crystal & symmetry & case & theory & remark & surface energy [J/m2] & experimental value \\
\hline
NiZnSn8 & C222 & (100) surface, 6.5 Å film & PET-OMat-S (machine-learned potential) & - & 0.30 & - \\
Sr2TiSnO6 & P4/mbm & (100) surface, 11.3 Å film & optB88-vdW & doubtful: it includes the strain energy of another functional's geometry & 1.33 & - \\
HfZrO4 & Pmmn & (100) surface, 5.4 Å film & PBE & doubtful: it includes the strain energy of another functional's geometry & 1.68 & - \\
(001)-oriented α-cristobalite silica surface & P4_12_12 & 7.0 Å film & rigid-ion Morse (force field) & - & 2.27 & SiO2 (phase not stated): mean surface energy 0.287 J/m² (surface free energy in vacuo) \\
(010)-oriented Ge2Sc2SeTe4 surface & Cm & 5.8 Å film & WC & doubtful: it includes the strain energy of another functional's geometry & 0.24 & - \\
(010)-oriented Ir3Rh surface & C2/m & 5.4 Å film & PET-OMat-S (machine-learned potential) & - & 2.77 & - \\
(11-20)-oriented TaSiC2 surface & R3m & 9.6 Å film & PBEsol & - & 2.06 & - \\
(11-20)-oriented GaTaC2 surface & R3m & 8.6 Å film & rev-vdW-DF2 & doubtful: it includes the strain energy of another functional's geometry & 2.15 & - \\
CrFe4 & C2/m & (100) surface, 5.7 Å film & PBEsol & - & 3.09 & - \\
(100)-oriented LaSn2 surface & Cmmm & 9.1 Å film & SevenNet-0 (machine-learned potential) & - & 0.60 & - \\
(11-20)-oriented delafossite LaCuO2 surface & R-3m & 7.6 Å film & PBEsol & - & 0.76 & - \\
(110)-oriented TiNbSi4 surface & F222 & 4.1 Å film & PBEsol & - & 2.17 & - \\